First-principles data

With optPBE-vdW, we obtain for HfGe$_{3}$O$_{8}$ (space group Cc) (remark: doubtful: it includes the strain energy of another functional's geometry) an energy relative to the P2 ordering of 5.661 meV per atom.